Calculated properties

Ta2C (P-31m), (10-10) surface plane, 10.9 Å thick
functional: PBEsol
specific surface energy: 3.66 J/m²

Zr2TiN2 (C2/m), (0 1 0) surface plane, 4.6 Å thick
functional: r2SCAN+SOC
remark: doubtful: it includes the strain energy of another functional's geometry
specific surface energy: 1.68 J/m²

SrNiH6 (R-3m), (11-20) surface plane, 4.7 Å thick
functional: r²SCAN
specific surface energy: 0.55 J/m²

MgCu4P2 (P42/mnm), (0 0 1) surface plane, 7.4 Å thick
functional: PBEsol
specific surface energy: 1.07 J/m²

HfTa2C2 (Immm), (0 1 0) surface plane, 4.3 Å thick
functional: vdW-DF3-opt1
remark: doubtful: it includes the strain energy of another functional's geometry
specific surface energy: 2.69 J/m²

Ir2PtNiAl4 (P4mm), (1 1 0) surface plane, 4.2 Å thick
functional: HSE06
remark: doubtful: it includes the strain energy of another functional's geometry
specific surface energy: 2.02 J/m²

MgHfSb (P4/nmm), (001) surface, 7.3 Å film
functional: PBEsol+SOC
remark: doubtful: it includes the strain energy of another functional's geometry
specific surface energy: 0.64 J/m²

K2Pb2Ge2O7 (P-3), (10-10) surface plane, 15.0 Å thick
functional: HISS
remark: doubtful: it includes the strain energy of another functional's geometry
specific surface energy: 0.68 J/m²